DFT results

Calculations on Ta2Ga [P63/mmc] with SCAN yield an average volume per atom of 16.4 Å3/atom.
With DFT (PBEsol), we obtain for L10 NiCu [#123] an average volume per atom of 10.8 Å3/atom.
With PBE+D3(BJ), we obtain for WMoS2Se2 [P3m1] (-1% uniaxial strain along [11-20]) an average volume per atom of 18.4 Å3/atom.
With PET-OMAD-S (machine-learned potential), we obtain for ordered Na$_{0.5}$Li$_{0.5}$S [#194] an average volume per atom of 19.0 Å3/atom.
With DFT (PBE), we obtain for Ba$_{2}$RuNbO$_{6}$ [#123] (biaxial ε$_{∥}$ = +3%, (001) plane) an average volume per atom of 14.2 Å3/atom.
Calculations on ZrVTe$_{8}$ [#89] with DFT (PBE) yield an average volume per atom of 31.5 Å3/atom.
Calculations on Sr$_{2}$Mn$_{2}$Zn$_{5}$F$_{18}$ [#2] with PBE+U yield an average volume per atom of 13.5 Å3/atom.
With PBE+U, we obtain for Eu2Fe17B3 [R-3m] an average volume per atom of 12.8 Å3/atom.